DFT results

[DFT (r2SCAN)] LuNi (space group Pnma): shear modulus = 31.3 GPa, Young's modulus = 84.8 GPa, Poisson ratio = 0.35, density = 10.5 g/cm³, hydrostatic bulk modulus = 94.9 GPa, universal anisotropy index = 0.61
[DFT (r2SCAN)] K3H5P4O14 (space group C2/c, monoclinic): energy above hull = 0.0 meV/atom, cohesive energy = 4.65 eV/atom, density = 2.39 g/cm³
[DFT (r2SCAN)] DyAsTe (space group Pnma) (remark: 4f levels left out): energy above hull = 0.0 meV/atom, density = 8.01 g/cm³, formation energy with spin-orbit coupling = -1.357 eV/atom
[DFT (r2SCAN)] Pd7Se2 (space group P21/c, monoclinic): shear modulus = 32.6 GPa, Young's modulus = 91.0 GPa, Poisson ratio = 0.40, density = 10.5 g/cm³, hydrostatic bulk modulus = 144 GPa, universal anisotropy index = 0.57
[DFT (r2SCAN)] RhTi3C2 (space group P63/mmc, hexagonal): wavelength (dip in reflectance) = 480 nm, reflectance (dip in reflectance) = 46 %
[DFT (r2SCAN)] SnIr4La2Ge3 (space group P-4m2, tetragonal), 119Sn Mössbauer spectrum: isomer shift against CaSnO3 or SnO2 (Sn) = 1.57 mm/s, quadrupole splitting (Sn) = 0.93 mm/s, field gradient Vzz (Sn) = -11.3 ×10²¹ V/m², field gradient's asymmetry (Sn) = 0.00
[DFT (r2SCAN)] FeMn2Ta3 (space group P4/mmm, tetragonal): mean interband ε2 from 800 to 2500 nm = 21
[r2SCAN+rVV10 shifted to the HSE06 gap] C14H7N3O6 (space group P2/c, monoclinic): refractive index at long wavelengths = 1.84, electronic permittivity = 3.38, refractive index at 589 nm = 1.91, birefringence at long wavelengths = 0.315, birefringence at 589 nm = 0.351, Abbe number = 16
[hybrid DFT (HSE06)] SbCNS3F6 (space group P-1, triclinic): sizes of the largest moments within atomic spheres (S) = 0.19 μB
[DFT (r2SCAN)] In5ScY4 (space group P4/mmm, tetragonal): permittivity at 633 nm (ε1) = -3.3, permittivity at 633 nm (ε2) = 25
[DFT (r2SCAN)] SnPtNi4 (space group P6/mmm, hexagonal): magnetic moment = 0.4 μB/atom
[r2SCAN+rVV10] Bi2Ba4N (space group I4/mmm, tetragonal): interband ε2 (3 eV) = 7.0, interband ε2 (5 eV) = 6.5
[DFT (r2SCAN)] BiTi4N (space group Cmcm, orthorhombic): states at the Fermi level = 0.38 per eV per atom
[DFT (r2SCAN)] GaZnNb4C2 (space group P-6m2, hexagonal): mean Bader basin volume (Nb) = 13.9 Å³, mean Bader basin volume (Zn) = 18.8 Å³, mean Bader basin volume (Ga) = 19.5 Å³, mean Bader basin volume (C) = 11.1 Å³
[DFT (r2SCAN)] Zr2MgScN (space group P4/mmm, tetragonal): states at the Fermi level = 0.44 per eV per atom
[r2SCAN+rVV10] C6H6BClO2 (space group P21/c, monoclinic): electron mass (along c) = 1.6 m_e, electron mass (along b) = 6.6 m_e, electron mass (normal to the bc plane) = 28 m_e
[DFT (r2SCAN)] Ga7In3Zn2 (space group P2/m, monoclinic): volume = 20 Å³/atom
[DFT (r2SCAN)] HfSc4Y (space group Amm2, orthorhombic): mean Bader charge (Y) = -0.08 e, mean Bader charge (Sc) = 0.71 e, mean Bader charge (Hf) = -2.37 e
[DFT (r2SCAN)] CuNiY2 (space group P21/m, monoclinic): interband ε2 (3 eV) = 9.5, interband ε2 (5 eV) = 5.1
[DFT (r2SCAN)] CaS3O10 (space group P21/c, monoclinic): elastic constant (C46) = 3.0 GPa
[DFT (r2SCAN)] ZrNiSn (space group P63mc): electrons per atom (filled shells, Sn 5p) = 3.2, band centre from the Fermi level (filled shells, Sn 5p) = -3.22 eV
[r2SCAN+rVV10] YbH6S4O16 (space group P-1, triclinic): bulk over shear modulus = 1.92, longitudinal sound speed = 3.28 km/s, transverse sound speed = 1.82 km/s, mean sound speed = 2.02 km/s, Debye temperature = 265 K, minimum lattice thermal conductivity = 0.74 W/(m K)
[hybrid DFT (HSE06)] CeKRb2Cl8 (space group P-1, triclinic): sizes of the largest moments within atomic spheres (Cl) = 0.41 μB
[DFT (r2SCAN)] ZnNb3C (space group Cmcm, orthorhombic): elastic constant (C44) = 85.7 GPa, elastic constant (C55) = 119 GPa, elastic constant (C66) = 149 GPa